Computed values

Crystal & Space group & System & Method & Least plasma energy over polarisations [eV] & Reflectance at 250 nm [%] & Plasmonic quality −ε1/ε2 at 250 nm & Lightness L* & Redness a* & Yellowness b* \\
\hline
CsCl-type CaPd & Pm-3m & wavelength: 250, thickness: 10 & DFT (PBE) & 4.68 & 27 & 0.00 & 81 & 7 & 11 \\